rearranged model of F-containing a-SiO2 with O replaced at an areal density of 2.8 nm⁻² by 2 F per O, reaction O(surface) + 2 HF(g) → 2 F(surface) + H2O(g), 1.45 nm² slab cell
functional: rev-vdW-DF2//r2SCAN+rVV10
remark: not checked against measurements; one patch of a glass that a learned potential made
integral reaction energy at this coverage, averaged from zero coverage: -0.98 eV
avg. reaction energy, initial coverage 2.1 nm⁻², final coverage as stated: -0.84 eV

initially bare bixbyite In2O3(111), after replacing 1.7 O per nm² by 2 Br each, reaction O(surface) + Br2(g) → 2 Br(surface) + 1/2 O2(g), 1.78 nm² cell
functional: RPBE//r2SCAN+rVV10
remark: not checked against measurements
integral reaction energy at this coverage, averaged from zero coverage: -0.88 eV

Al(110) surface carrying 6.7 adsorbed fluorine atoms per nm², with no termination before adsorption, reaction 1/2 F2(g) → F(surface), 0.90 nm² slab cell
functional: rev-vdW-DF2//r2SCAN+rVV10
remark: r2SCAN+rVV10 missed its lab check; a rebuilt layer, which a real surface needn't reach
integral reaction energy at this coverage, averaged from zero coverage: -4.56 eV
avg. reaction energy, initial coverage 4.4 nm⁻², final coverage as stated: -4.65 eV

GaN(0001) (initially 0.75 ML OH + 0.25 ML H2O filling the Ga top sites) with 5.7 Cl atoms per nm² in place of OH, reaction OH(surface) + 1/2 Cl2(g) → Cl(surface) + 1/2 O2(g) + 1/2 H2(g), 1.05 nm² slab cell
functional: HSE06//r2SCAN+rVV10
remark: not checked against measurements; a rebuilt layer, which a real surface needn't reach; the polar slab has an unscreened field; the starting surface has a lower form
integral reaction energy at this coverage, averaged from zero coverage: 1.17 eV

initially clean α-MoO3(010) after 1:2 replacement of oxygen by fluorine (7.0 O nm⁻² replaced), reaction O(surface) + 2 HF(g) → 2 F(surface) + H2O(g), 1.29 nm² slab cell
functional: RPA@PBEsol//r2SCAN+rVV10
remark: not checked against measurements; a rebuilt layer, which a real surface needn't reach; the slab may be too thin
integral reaction energy at this coverage, averaged from zero coverage: -0.14 eV

clean (10-10) surface of AlN following HBr adsorption to a coverage of 4.3 molecules/nm², reaction HBr(g) → HBr(surface, split or whole), 0.93 nm² slab cell
functional: rev-vdW-DF2//r2SCAN+rVV10
remark: not checked against measurements
integral reaction energy at this coverage, averaged from zero coverage: -3.33 eV
avg. reaction energy, initial coverage 3.2 nm⁻², final coverage as stated: -3.34 eV

Mo(110) surface carrying 3.6 adsorbed sulfur atoms per nm², with no termination before adsorption, reaction S(g) → S(surface), 0.84 nm² slab cell
functional: r2SCAN+rVV10
remark: this method missed its lab check
integral reaction energy at this coverage, averaged from zero coverage: -6.55 eV

Si0.5Ge0.5(100)-(2×1), initially with one H on each dimer atom, in which 6.5 H per nm² have been swapped for I, reaction H(surface) + HI(g) → I(surface) + H2(g), 1.23 nm² slab cell
functional: RPBE//r2SCAN+rVV10
remark: r2SCAN+rVV10 missed its lab check on metals; one random arrangement of the alloy
integral reaction energy at this coverage, averaged from zero coverage: -0.46 eV
avg. reaction energy, initial coverage 4.9 nm⁻², final coverage as stated: -0.03 eV

wurtzite ZnO(10-10) slab with 11.9 hydrogen atoms adsorbed per square nanometer of its initially bare face, reaction 1/2 H2(g) → H(surface), 1.34 nm² slab cell
functional: r2SCAN+rVV10
remark: not checked against measurements
integral reaction energy at this coverage, averaged from zero coverage: -0.28 eV
avg. reaction energy, initial coverage 8.9 nm⁻², final coverage as stated: -0.18 eV

Cu(100) surface carrying 11.8 adsorbed hydrogen atoms per nm², with no termination before adsorption, reaction 1/2 H2(g) → H(surface), 1.01 nm² slab cell
functional: r2SCAN+rVV10
remark: this method missed its lab check
integral reaction energy at this coverage, averaged from zero coverage: -0.24 eV
avg. reaction energy, initial coverage 7.9 nm⁻², final coverage as stated: -0.20 eV

initially bare Ge(100), with buckled dimers (p(2×2)), after adsorbing 1.6 HCl per nm², reaction HCl(g) → HCl(surface, split or whole), 1.28 nm² cell
functional: r2SCAN+rVV10
remark: this method missed its lab check on metals
integral reaction energy at this coverage, averaged from zero coverage: -1.97 eV
avg. reaction energy, initial coverage 0.8 nm⁻², final coverage as stated: -2.00 eV

hydroxylated monoclinic ZrO2 (-111) surface with 4.5 bridging OH/nm², after uptake of 0.8 HF/nm², reaction HF(g) → HF(surface, split or whole), 1.33 nm² slab cell
functional: HSE06//r2SCAN+rVV10
remark: not checked against measurements; a rebuilt layer, which a real surface needn't reach
integral reaction energy at this coverage, averaged from zero coverage: -1.67 eV